First-principles data

Crystal & Case & Method & Remark & Thermochemical threshold energy at 0 K [eV] \\
\hline
gas-phase dissociative electron attachment e⁻ + Se(OH)(OtBu) → Se(OtBu)⁻ + OH & - & r2SCAN-D4//ωB97X-D3(BJ) & not checked against measurements & 1.06 \\
gas-phase dissociative ionization e⁻ + AsMe2(SiMe3) → AsMe(SiMe3) + CH3⁺ + 2 e⁻ & - & r2SCAN-D4//ωB97X-D3(BJ) & not checked against measurements & 12.60 \\
gas-phase ion-pair formation e⁻ + Ti(CH2Ph)Cl3 → Ti(CH2Ph)Cl2⁺ (rearranged) + Cl⁻ + e⁻ & - & B2GP-PLYP-D3(BJ)//ωB97X-D3(BJ) & not checked against measurements & 6.92 \\
EI fragmentation TaF₅(PH₃) + e⁻ → [PH₃]⁺ + TaF₅ + 2e⁻ (gas phase) & - & CCSD(T)//ωB97X-D3(BJ) & not checked against measurements & 10.40 \\
hmds⁻-forming DEA pathway of gaseous MoF₅(hmds), e⁻ + MoF₅(hmds) → MoF₅ + hmds⁻ & hmds: bis(trimethylsilyl)amido & PBE0-D3(BJ)//ωB97X-D3(BJ) & not checked against measurements & -0.07 \\
the gas-phase dissociative ionization e⁻ + Ru(NH2)(hfac)(CO)2 → Ru(NH2)(CO)2 + hfac⁺ (rearranged) + 2 e⁻ & hfac: hexafluoroacetylacetonato & PBE0-D3(BJ)//ωB97X-D3(BJ) & not checked against measurements & 13.58 \\
gas-phase dissociative ionization e⁻ + SbCl3(NMe3) → SbCl3 + NMe3⁺ + 2 e⁻ & - & ωB97M-V//ωB97X-D3(BJ) & not checked against measurements & 8.36 \\
gas-phase ion-pair formation e⁻ + SnEt2Cl → SnEt2⁺ + Cl⁻ + e⁻ & - & CCSD(T)//ωB97X-D3(BJ) & not checked against measurements & 6.97 \\
gas-phase dissociative electron attachment e⁻ + SbH2(NEt2) → SbH(NEt2) + H⁻ & - & ωB97M-V//ωB97X-D3(BJ) & not checked against measurements & 1.85 \\
the gas-phase dissociative ionization e⁻ + Si(NMe2)(OH) → Si(OH) + NMe2⁺ (rearranged) + 2 e⁻ & - & r2SCAN-D4//ωB97X-D3(BJ) & not checked against measurements & 9.77 \\
gas-phase dissociative electron attachment e⁻ + TaCl4(hfac) → TaCl4⁻ + hfac & hfac: hexafluoroacetylacetonato & r2SCAN-D4//ωB97X-D3(BJ) & not checked against measurements; a ground state's spin is unsure & 2.61 \\
the gas-phase ion-pair formation e⁻ + ScCl3(thf) → ScCl2(thf)⁺ + Cl⁻ + e⁻ & thf: tetrahydrofuran & PBE0-D3(BJ)//ωB97X-D3(BJ) & not checked against measurements & 7.49 \\
gas-phase dissociative electron attachment e⁻ + ZnH(OSiMe3) → Zn(OSiMe3)⁻ + H & - & CCSD(T)//ωB97X-D3(BJ) & not checked against measurements & 1.53 \\
the gas-phase dissociative ionization e⁻ + MgCp(NHtBu) → Mg(NHtBu) + Cp⁺ + 2 e⁻ & - & B2GP-PLYP-D3(BJ)//ωB97X-D3(BJ) & not checked against measurements & 11.79 \\
gas-phase dissociative electron attachment e⁻ + MoCp(OH)2 → Mo(OH)2 + Cp⁻ & - & CCSD(T)//ωB97X-D3(BJ) & not checked against measurements; a ground state's spin is unsure & 1.86 \\
electron-impact ion-pair formation from the gas-phase NbCl₅–tetrahydrofuran adduct, giving NbCl₅⁻ and the THF radical cation with the electron scattered & thf: tetrahydrofuran & B2GP-PLYP-D3(BJ)//ωB97X-D3(BJ) & not checked against measurements & 7.33 \\